Within hybrid DFT (HSE06), a nearest-neighbor Mg(Ga)–Fe(Ga) pair in gallium mononitride (charge 0, spin 2, about Cs symmetry, nucleus: Ga with 4 N at 1.93 to 1.96 Å, 3.2 Å from the atom with the most spin, mean of 2 alike) (remark: the isotropic part lacks core polarization) is found to have a principal ⁶⁹Ga hyperfine value (smallest in size) of 16.5 MHz, a principal ⁶⁹Ga hyperfine value (middle in size) of 17.1 MHz and a principal ⁶⁹Ga hyperfine value (largest in size) of 22.9 MHz. A substitutional Tc impurity at the Ga site in beta-gallium oxide (charge +2, spin 1, on the Ga site with 6 O at a mean 2.00 Å, about C1 symmetry, nucleus: Ga with 6 O at 1.91 to 2.16 Å, 3.14 Å from the atom with the most spin) was studied in hybrid DFT (HSE06) (remark: the isotropic part lacks core polarization), where its principal ⁶⁹Ga hyperfine value (smallest in size) equals 40.3 MHz, its principal ⁶⁹Ga hyperfine value (middle in size) equals 40.6 MHz and its principal ⁶⁹Ga hyperfine value (largest in size) equals 46.1 MHz.